Interstitial I in TiAl3 (I4/mmm) (I takes a site of Al and pushes that atom out, under 1 bar of I2, if no compound forms) was studied in PBEsol on rescaled r²SCAN geometries (remark: not checked against measurements; the lowest interstitial has a host atom off its site, which may take a high barrier to reach; a lower, broken-up form of the interstitial isn't counted), where its log₁₀ solubility of I (I/host atomic ratio) at 100 °C equals -66.5, its log₁₀ solubility of I (I/host atomic ratio) at 400 °C equals -39.0 and its log₁₀ solubility of I (I/host atomic ratio) at 800 °C equals -26.2.
The point defect I_i in IrO2 (P4_2/mnm) (HI and H2 partial pressures of 1 bar each, compound formation neglected) was studied in PBEsol on rescaled r²SCAN geometries (remark: not checked against measurements; the small cell strains the interstitial, raising its energy), where its log₁₀ solubility of I (I/host atomic ratio) at 100 °C equals -118.8, its log₁₀ solubility of I (I/host atomic ratio) at 400 °C equals -68.4 and its log₁₀ solubility of I (I/host atomic ratio) at 800 °C equals -45.0.
The I interstitial (I(i)) in Ti2N (dititanium nitride) (P42/mnm) (1 bar I2 atmosphere, in the absence of compound formation) was studied in RPBE on rescaled r²SCAN geometries (remark: not checked against measurements; the lowest interstitial has a host atom off its site, which may take a high barrier to reach; in the undisturbed crystal it would dissolve less, bind to vacancies more strongly and perhaps move faster; the small cell strains the interstitial, raising its energy), where its log₁₀ solubility of I (I/host atomic ratio) at 100 °C equals -99.2, its log₁₀ solubility of I (I/host atomic ratio) at 400 °C equals -57.1 and its log₁₀ solubility of I (I/host atomic ratio) at 800 °C equals -37.6.
Interstitial I in TiSi2 (Fddd) (I takes a site of Si and pushes that atom out, under 1 bar each of HI and H2, if no compound forms) was studied in PBEsol on rescaled r²SCAN geometries (remark: not checked against measurements; the small cell strains the interstitial, raising its energy), where its log₁₀ solubility of I (I/host atomic ratio) at 100 °C equals -67.7, its log₁₀ solubility of I (I/host atomic ratio) at 400 °C equals -40.1 and its log₁₀ solubility of I (I/host atomic ratio) at 800 °C equals -27.2.